{"formula": "WNi2Pd6", "sg": "C2/m", "xc": "r2SCAN meta-GGA", "minimum nickel–palladium bond distance d_min [Å]": 2.59, "minimum tungsten–nickel bond distance d_min [Å]": 2.59, "Pd–Pd nearest-neighbor distance [Å]": 2.67}
{"formula": "Ta2VAu2", "sg": "I4/mmm", "xc": "r2SCAN meta-GGA", "minimum tantalum–vanadium bond distance d_min [Å]": 2.75, "minimum tantalum–gold bond distance d_min [Å]": 2.80}
{"formula": "Sc2RuInC", "sg": "P4/mmm", "xc": "r2SCAN meta-GGA", "minimum ruthenium–carbon bond distance d_min [Å]": 1.98, "minimum scandium–carbon bond distance d_min [Å]": 2.29, "minimum scandium–indium bond distance d_min [Å]": 3.03}
{"formula": "Cs2HfMo3O12", "sg": "C2/c", "xc": "r2SCAN meta-GGA", "minimum molybdenum–oxygen bond distance d_min [Å]": 1.72, "minimum hafnium–oxygen bond distance d_min [Å]": 2.06, "minimum cesium–oxygen bond distance d_min [Å]": 3.14}
{"formula": "Sr2Ga3Ge", "sg": "Fmmm", "xc": "r2SCAN meta-GGA", "Ga–Ga nearest-neighbor distance [Å]": 2.45, "minimum gallium–germanium bond distance d_min [Å]": 2.48, "minimum strontium–germanium bond distance d_min [Å]": 3.39}
{"formula": "Sr3Cu2", "sg": "R-3", "xc": "r2SCAN meta-GGA", "Cu–Cu nearest-neighbor distance [Å]": 2.45, "minimum strontium–copper bond distance d_min [Å]": 3.19}
{"formula": "LaAl2", "sg": "Imma", "xc": "r2SCAN meta-GGA", "Al–Al nearest-neighbor distance [Å]": 2.70, "minimum lanthanum–aluminum bond distance d_min [Å]": 3.25}
{"formula": "BaRhPt", "sg": "Imma", "xc": "r2SCAN meta-GGA", "Pt–Pt nearest-neighbor distance [Å]": 2.78, "minimum rhodium–platinum bond distance d_min [Å]": 2.80, "minimum barium–rhodium bond distance d_min [Å]": 3.27}
{"formula": "La3Cu", "sg": "Pnma", "xc": "r2SCAN meta-GGA", "minimum lanthanum–copper bond distance d_min [Å]": 2.96}
{"formula": "FeSc2NpO8", "sg": "Cmmm", "xc": "r²SCAN+U", "minimum iron–oxygen bond distance d_min [Å]": 1.95, "minimum neptunium–oxygen bond distance d_min [Å]": 1.98, "minimum scandium–oxygen bond distance d_min [Å]": 2.02}
{"formula": "Ca6AgGa", "sg": "I4/mmm", "xc": "r2SCAN meta-GGA", "minimum calcium–silver bond distance d_min [Å]": 3.18, "minimum calcium–gallium bond distance d_min [Å]": 3.18, "Ca–Ca nearest-neighbor distance [Å]": 3.49}
{"formula": "ScMgSn", "sg": "P63/mmc", "xc": "r2SCAN meta-GGA", "minimum magnesium–tin bond distance d_min [Å]": 2.79, "minimum scandium–magnesium bond distance d_min [Å]": 3.23}
{"formula": "Fe3IrPt2", "sg": "P4/mmm", "xc": "r2SCAN meta-GGA", "minimum iron–iridium bond distance d_min [Å]": 2.60, "minimum iron–platinum bond distance d_min [Å]": 2.66}
{"formula": "Fr2AuBr7", "sg": "I4/mmm", "xc": "r²SCAN+rVV10", "minimum gold–bromine bond distance d_min [Å]": 2.46, "Br–Br nearest-neighbor distance [Å]": 2.56, "minimum francium–bromine bond distance d_min [Å]": 4.02}
{"formula": "(H3O)BF4", "sg": "P-1", "xc": "r²SCAN+rVV10", "minimum hydrogen–oxygen bond distance d_min [Å]": 0.99, "minimum boron–fluorine bond distance d_min [Å]": 1.37}
{"formula": "Y2SnTe4", "sg": "C2/m", "xc": "r²SCAN+rVV10", "minimum yttrium–tellurium bond distance d_min [Å]": 3.02, "minimum tin–tellurium bond distance d_min [Å]": 3.16}
{"formula": "Ba3Rh8B6", "sg": "Fmmm", "xc": "r2SCAN meta-GGA", "minimum rhodium–boron bond distance d_min [Å]": 2.16, "minimum barium–boron bond distance d_min [Å]": 3.09, "Ba–Ba nearest-neighbor distance [Å]": 3.18}
{"formula": "NbAu4Zn", "sg": "P4/mmm", "xc": "r2SCAN meta-GGA", "minimum gold–zinc bond distance d_min [Å]": 2.71, "minimum niobium–gold bond distance d_min [Å]": 2.86}
{"formula": "Ba2Pt3Ga5", "sg": "Ibam", "xc": "r2SCAN meta-GGA", "minimum platinum–gallium bond distance d_min [Å]": 2.57, "minimum barium–gallium bond distance d_min [Å]": 3.32}
{"formula": "Cs2EuP2O7", "sg": "C2/c", "xc": "r2SCAN meta-GGA", "minimum phosphorus–oxygen bond distance d_min [Å]": 1.52, "minimum europium–oxygen bond distance d_min [Å]": 2.49, "minimum cesium–oxygen bond distance d_min [Å]": 3.04}
{"formula": "RbNaPoCl6", "sg": "P312", "xc": "r²SCAN+rVV10", "minimum polonium–chlorine bond distance d_min [Å]": 2.61, "minimum sodium–chlorine bond distance d_min [Å]": 2.77, "minimum rubidium–chlorine bond distance d_min [Å]": 3.24}
{"formula": "Cr2Fe3Al3", "sg": "Immm", "xc": "r2SCAN meta-GGA", "minimum chromium–iron bond distance d_min [Å]": 2.46, "minimum iron–aluminum bond distance d_min [Å]": 2.49}
{"formula": "TiNiRh2", "sg": "P4/mmm", "xc": "r2SCAN meta-GGA", "minimum nickel–rhodium bond distance d_min [Å]": 2.62, "minimum titanium–rhodium bond distance d_min [Å]": 2.62}
{"formula": "CdNpBr6", "sg": "C2/m", "xc": "r²SCAN+rVV10", "minimum neptunium–bromine bond distance d_min [Å]": 2.73, "minimum cadmium–bromine bond distance d_min [Å]": 2.75}